At the PBE level, marcasite-type RuAs2 [Pnnm] ((001) plane strained biaxially by +2%) shows a strain energy per atom of 15.68 meV per atom and a mean in-plane stress (negative in compression) of 7.117 GPa.
At the PBEsol level, Zn2STe [P3m1] (-2.25% biaxial strain in the (11-20) plane) shows a strain energy per atom of 8.588 meV per atom and a mean in-plane stress (negative in compression) of -2.476 GPa.
According to PBEsol, NbW2CN2 [P3m1] has a ρ_0 × λ (∥ c) of 15.61 10⁻¹⁶ Ω m².
According to PBE, D022 TaAl3 [I4/mmm] has a density of electronic states g(E) within roughly 0.2 eV on either side of the Fermi level of 0.155 states/eV per atom and an average Fermi velocity of 3.499 10⁵ m/s.
According to PBE, ScGaO3 [P6_3/mmc] ((0001) plane strained biaxially by +2%) has an average volume per atom of 11.7 A^3/atom.
According to PBE, Cd2SeTe [R-3m] (in the Sn2SeTe lattice) has an average nearest-neighbor distance ⟨d_NN⟩ of 3.082 angstrom and an average nearest-neighbor distance at the 6-coordinate Cd site of 3.117 angstrom.
According to GFN1-xTB (tight binding), CuPt-ordered InGaP2 [R3m] (at 1.5 GPa) has an average volume per atom of 23.6 A^3/atom.
According to r²SCAN+rVV10, β-H2CoO2 ((0001) plane strained biaxially by -0.8%) (remark: doubtful: the average over energy may be far from the value at the Fermi level itself, and can even change the other way) has a density of electronic states g(E) within roughly 0.2 eV on either side of the Fermi level of 0.995 states/eV per atom.